NiPt4Y (Cmmm) | PET-OMat-S (machine-learned potential) | isotropic shear modulus μ (Hill approximation) 67.49 GPa | Hill Young's modulus EH 179.5 GPa | maximum phonon frequency at Γ (simulation cell) 275.8 cm^-1 | energy relative to the composition-weighted average of YNi5 and YPt5 in their P6/mmm forms -54.79 meV per atom | Poisson's ratio νH in the Hill approximation 0.330 | polycrystalline longitudinal elastic wave velocity vl 4.239 km s⁻¹
ordered In0.5Al0.5As0.75Sb0.25 (R3m), Si_Sb defect, 1 in every 4 substituted | PBE (remark: doubtful: it includes the strain energy of another functional's geometry) | energy of substitution 0.43 eV
ordered Sc0.5In0.5N (C2/m) | LDA | volume 11.6 Å³ per atom
Mo2SeSTe2, sheet | PBE0@PBE | theoretical bandgap 2.50 eV
TiCoSi (Pnma), (001) surface, 10.3 Å film | PBE | theoretical bandgap 0.00 eV
CNbTa (P3m1) | rev-vdW-DF2 (remark: doubtful: it includes the strain energy of another functional's geometry) | E_f -0.63 eV atom⁻¹
GeSi7 (Pm) | PBE | average distance d_avg from Ge to the 4 nearest atoms 2.416 angstrom
MnP-type PdSn, (100) face, film 12.2 angstroms in thickness | PBEsol (remark: doubtful) | electronic DOS in a window of about ±0.2 eV centered on the Fermi energy 0.381 states/eV per atom
silicon(IV) oxide, thin film exposing the (110) face, film thickness ~9 Å | PBEsol | electron affinity (EA) 4.23 eV
In3Al2P5 (R3m), (11-20) surface, 6.1 Å film | AM05 | ionization potential (IP) 5.29 eV
Cu3SSe3Ta (R3m) | PBEsol | hole effective mass (harmonic mean over directions) 0.579 m_0 | energy relative to the composition-weighted average of Cu3TaS4 and Cu3TaSe4 in their P-43m forms -2.791 meV per atom
In2N6Sc3Y (C2/m) | PBEsol | effective mass of electrons 0.30 m_0
dibismuth tritelluride (R-3m), 2D form, 1-layer-thick film | LDA | electron affinity (EA) 4.64 eV [lab value: Bi2Te3 (R-3m): electron affinity = 5.2 eV]
ordered W0.5Mo0.5Si2 (C2/m), (100) face, film 7.8 angstroms in thickness | optB88-vdW | work function Φ 4.60 eV
rubidium hexafluoroarsenate(V) (R-3), (11-20) face, film 3.8 angstroms in thickness | LDA | theoretical bandgap 5.58 eV
Ta4NbC5 (R-3m) | rSCAN (remark: doubtful: it includes the strain energy of another functional's geometry) | E_f -0.74 eV atom⁻¹
TiGaSb (Fdd2), (100) surface, 6.7 Å film | rev-vdW-DF2 | electronic DOS in a window of about ±0.2 eV centered on the Fermi energy 0.891 states/eV per atom
AsMnSbTi (P3m1), (11-20) face, film 3.7 angstroms in thickness | PBEsol | total magnetic moment per atom 1.09 Bohr magnetons per atom
ordered In0.25Ga0.75Sb (P-43m) | PBEsol | maximum phonon frequency at Γ (simulation cell) 209.9 cm^-1 | energy relative to the composition-weighted average of InSb and GaSb in their F-43m forms 11.57 meV per atom
tin(IV) oxide (P3221), neutral Va_O defect, supercell size: 27 atoms, chemical potential limit: Sn-rich | AM05 (remark: doubtful: it includes the strain energy of another functional's geometry) | defect formation energy 0.07 eV
A15 triniobium germanide (Pm-3n), neutral Nb_Ge defect, supercell size: 32 atoms, chemical potential limit: Nb-rich | PBEsol | defect formation energy -0.64 eV
nickelous oxide (Fm-3m) | PBE (remark: not the ground state) | total magnetic moment per atom 0.88 Bohr magnetons per atom
ordered Cs0.75Rb0.25H (Pm-3m) | PBEsol | theoretical density 3.417 g/cm^3 | average distance from each atom to its closest neighbor 3.095 angstrom | unit-cell edge length a 6.191 angstrom | average distance d_avg from Rb to the 6 nearest atoms 3.095 angstrom | average distance d_avg from Cs to the 6 nearest atoms 3.095 angstrom
titanium(III) nitride, (110) face, film 9.0 angstroms in thickness | PBEsol | electronic DOS in a window of about ±0.2 eV centered on the Fermi energy 0.397 states/eV per atom
cadmium gallium sulfide (Ama2) | PBE0 | theoretical bandgap 2.79 eV [lab value: CdGa2S4 (I-4): band gap = 3.44 eV (298 K, direct; nature of gap disputed, absorption)]
ZrGa3 (I4/mmm), (100) surface, 5.9 Å film | PBE | work function Φ 4.05 eV
CaSi2, (11-20) film, about 8 Å thick | PBE | theoretical bandgap 0.00 eV
O5PTa (P4/nmm), (100) face, film 12.9 angstroms in thickness | vdW-DF-cx (remark: doubtful: it includes the strain energy of another functional's geometry) | γ_surf 1.52 J m-2
C4Hf2MoSi (P3m1), N_C defect (next to 1 Hf and 3 Mo), 1 in every 16 substituted | PET-MAD-S 1.6 (machine-learned potential) | energy of substitution -1.61 eV
Ta2NbGe6 (C222), (001) surface, 20.2 Å film | PBEsol | density of states at the Fermi level 0.601 states/eV per atom
MoSSe (P-3m1), Sb substituting for Mo, under -3% of biaxial strain in the (0001) plane (on the ordered crystal's own axes), 1 in 8 | PBE+D3(BJ) (remark: doubtful) | total magnetization of the cell 0.250 μB | largest local magnetic moment (spin contribution) 0.041 μB
ordered In0.5Ga0.5Se (Cm), 2D form, 1-layer-thick film | r2SCAN+D3(BJ) (remark: doubtful) | ionization potential (IP) 6.19 eV